Simulation summary

SiC (F-43m), N on Si's site at the intrinsic stacking fault on (111), charge +1 | HSE06 on r2SCAN geometries (VASP) (remark: not checked against measurements; uncertain by about 0.01 eV from the potential step across the fault) | segregation energy (on the site nearest the fault plane, negative if bound, from the side of the polar fault on which the guest's energy is lower) 0.133 eV | segregation energy (on the lowest site near the fault, negative if bound, from the side of the polar fault on which the guest's energy is lower) -0.006 eV
Al2Cu (I4/mcm, #140), C_i-O_i defect pair, θ phase structure, 96-site supercell, 4.61 Å apart, sharing no host neighbours, C beside 4 Al, O beside 4 Al | PBEsol on rescaled r2SCAN geometries (remark: not checked against measurements) | binding energy (positive if they attract) -0.027 eV
(100) germanium with a 2×1 dimer reconstruction and every dimer atom singly F-terminated, etch step (*Ge)2(*GeF)GeF + HF(g) → (*Ge)(*GeF)GeF2 + *GeH (HF breaking the Ge-Ge back bond), 1.28 nm² cell | RPBE//r2SCAN+rVV10 (remark: not checked against measurements) | adsorption energy before reaction (negative if bound) -0.13 eV | reaction energy (from the separated reactants to the product) 0.62 eV
T-phase (P42/nmc) Hf0.5Zr0.5O2 (001) film with 6 layers of metal ions and vacuum on both sides, indexed on a 3.6 × 3.6 × 5.2 Å cell, Hf and Zr in alternate planes, with 2 H2O taken up on each face per 26 Å² cell | r2SCAN+rVV10 (remark: not checked against measurements; it may have no barrier to the lower form; only metastable) | mean bond length in cation layer 1 (counted from the surface, mean of both faces) 2.123 Å | mean bond length in cation layer 2 (counted from the surface, mean of both faces) 2.121 Å | mean bond length in cation layer 3 (counted from the surface, mean of both faces) 2.127 Å
hydroxylated m-ZrO2(-111) surface (4.5 bridging OH/nm²), reaction Zr(NMe2)4 → Zr(NMe2)3* + NMe2* (Zr(NMe2)4 = tetrakis(dimethylamido)zirconium) at a full inhibitor layer of bis(dimethylamino)dimethylsilane (bound by SiMe2(NMe2)2 + H* → SiC4H12N* + C2H7N; 2.3 per nm²), 1.33 nm² cell, gas at 10 Pa | transition-state theory on HSE06-D3(BJ)//r2SCAN+rVV10 (remark: not checked against measurements; from a constrained structure, not a true saddle; the final products' energy is unknown; the reference layer relaxed to a lower form; with estimated vibrations) | log10 of the net rate per site in s⁻¹, ignoring competing reactions (150 °C) -65.5 | log10 of the net rate per site in s⁻¹, ignoring competing reactions (250 °C) -54.6 | log10 of the net rate per site in s⁻¹, ignoring competing reactions (350 °C) -47.1
reaction Ru(Me-amd)2* + H* → Ru(Me-amd)* + HMe-amd* on Ru(10-15), HMe-amd: N,N'-dimethylacetamidine, Me-amd: N,N'-dimethylacetamidinate | RPBE//rev-vdW-DF2 (remark: the barrier may be far too high, as the path may not begin at the reactant's lowest pose) | activation barrier from the separately adsorbed reactants 1.36 eV
clean Si(001)-2×1, with its top layer of Ge, reaction InCH3(g) → InCH3* (adsorption of a growth species), 2.36 nm² cell | r2SCAN+rVV10 (remark: its k-points omit Γ, so the gap may be too wide) | highest occupied level of the slab (before adsorption, relative to vacuum) -5.35 eV | lowest unoccupied level of the slab (before adsorption, relative to vacuum) -4.47 eV | highest occupied level of the slab (with the molecule adsorbed, relative to vacuum) -5.07 eV | lowest unoccupied level of the slab (with the molecule adsorbed, relative to vacuum) -4.22 eV
polar Pca2₁ phase of Hf0.5Zr0.5O2 with 6.25 cat.% La and compensating vacancies on 1.56% of O sites, (111) film at -2% biaxial strain, one quasi-random Hf15Zr15La2O63 cell, uniform polarization reversal with the polar and spacer layers swapping roles | r2SCAN+rVV10 (remark: not checked against measurements) | energy of the reversed state relative to the start, with the dopants left in place 33.5 meV per formula unit | spontaneous polarization (half the charge switched along c) 51.6 μC/cm² | spontaneous polarization (normal to the film) 30.7 μC/cm²